| compound | system | theory | remark | mean energy of the majority-spin Re d level in the conduction band (above the valence band edge) [eV] | bottom of the majority-spin Re d level in the conduction band (above the valence band edge) [eV] | top of the majority-spin Re d level in the conduction band (above the valence band edge) [eV] | filling of the majority-spin Re d level in the conduction band [%] | share on Re of the majority-spin Re d level in the conduction band [%] |
|---|---|---|---|---|---|---|---|---|
| β-Ga2O3 (C2/m) with substitutional Re_Ga at a concentration of 1.6×10²¹ cm⁻³ (4.17% of Ga sites) | neutral dopants periodically arranged on C_s sites with 6-fold oxygen coordination, undoped lattice constants from r2SCAN, SOC omitted | TASK on r2SCAN geometries | not checked against measurements; dopant states pin the Fermi level, so the carrier count is an estimate | 7.27 | 6.85 | 7.68 | 0.0 | 36 |